First-principles data

At the MACE-MPA-0 (machine-learned potential) level, NbSi$_4$C$_5$ in P3m1 shows an elastic constant C44 of 80.72 GPa.
At the PET-OMAD-S (machine-learned potential) level, YScGa4Al2N8 in I-4m2 shows an elastic constant C44 of 79.61 GPa.
According to PBEsol, BaGaGeH in P3m1 (on the lattice of SrGaGeH) has an elastic constant C44 of 58.73 GPa, a Poisson's ratio (Hill average) of 0.226, a longitudinal speed of sound in a polycrystal of 4.711 km/s, a transverse speed of sound in a polycrystal of 2.804 km/s and an elastic Debye temperature of 347.8 K.
At the PET-OMat-S (machine-learned potential) level, NaLaCu$_{10}$ in P6/mmm shows an elastic constant C44 of 40.37 GPa.
At the PET-OMat-S+D3(BJ) (machine-learned potential) level, AlBP$_2$ in P$\bar{6}$m2 shows an elastic constant C44 of 1.49 GPa and a Poisson's ratio (Hill average) of 0.382.
According to PET-OMAD-S (machine-learned potential), MgHfBi$_2$ in R$\bar{3}$m has an elastic constant C44 of 32.47 GPa, a Poisson's ratio (Hill average) of 0.331, a longitudinal speed of sound in a polycrystal of 2.971 km/s, a transverse speed of sound in a polycrystal of 1.494 km/s and an elastic Debye temperature of 167.2 K.
According to MACE-MPA-0 (machine-learned potential), Li$_2$PbTa$_2$O$_7$ in I4/mmm has an elastic constant C44 of 76.27 GPa.
According to MACE-MPA-0 (machine-learned potential), TaNb$_5$N$_6$ in P$\bar{6}$ has an elastic constant C44 of 101.2 GPa, a Poisson's ratio (Hill average) of 0.362, a longitudinal speed of sound in a polycrystal of 7.255 km/s, a transverse speed of sound in a polycrystal of 3.374 km/s and an elastic Debye temperature of 501.2 K.
At the MACE-MPA-0 (machine-learned potential) level, LaB12Ge in P4/mmm shows an elastic constant C44 of 13.12 GPa.
At the PET-OMat-S (machine-learned potential) level, Ni$_2$AgAl$_2$ in R$\bar{3}$m shows an elastic constant C44 of 51.95 GPa, a Poisson's ratio (Hill average) of 0.335, a longitudinal speed of sound in a polycrystal of 5.241 km/s, a transverse speed of sound in a polycrystal of 2.608 km/s and an elastic Debye temperature of 362.9 K.
According to PET-MAD-S 1.6 (machine-learned potential), InAl2As3 in P3m1 has an elastic constant C44 of 30.12 GPa.
According to PBEsol, copper has an elastic constant C44 of 91.48 GPa, a Poisson's ratio (Hill average) of 0.342, a longitudinal speed of sound in a polycrystal of 5.138 km/s, a transverse speed of sound in a polycrystal of 2.518 km/s and an elastic Debye temperature of 373.6 K. Measurements on it find a C44 of 75.3 GPa (cubic, single crystal, 298 K, adiabatic), a Poisson's ratio of 0.36 (>99.95% purity), a longitudinal speed of sound of 4.76 km/s (293 K, ultrasonic), a transverse speed of sound of 2300 m/s, or 2.3 km/s (fcc) and a Debye temperature of 343 K (calorimetric, low temperature).